Computed values

| crystal | case | functional | remark | result |
|---|---|---|---|---|
| amorphous phase of Al$_{2}$O$_{3}$ | reaction Al-O + HBr → Al-Br + H-O of one molecule with one Al-O bond, one site picked for a low TS (d(Al–O) = 1.77 Å, CN(attacked Al) = 4 O, CN(leaving O) = 3 Al, ∠Al–O–Al = 91° and 138° to the bond), product | r2SCAN+rVV10 | a learned potential made the glass; other bonds change too; the molecule falls apart with no barrier; the attacked bond doesn't fully break | net atomic charge on the attacked Al (Bader) 2.50 e; Bader charge q(O) of the leaving atom -1.51 e; net Bader charge on the reacting molecule's Br -0.79 e; QTAIM charge of the transferred H atom 0.62 e |
| amorphous phase of AlN | reaction Al-N + H2 → Al-H + H-N of one molecule with one Al-N bond, at one 1.97 Å bond picked as typical, with the attacked Al bonded to 4 N, and the leaving N to 4 Al at angles of 89°, 107° and 112° to the bond, before the molecule comes | r2SCAN+rVV10 | a learned potential made the glass | net atomic charge on the attacked Al (Bader) 2.41 e; Bader charge q(N) of the leaving atom -2.39 e |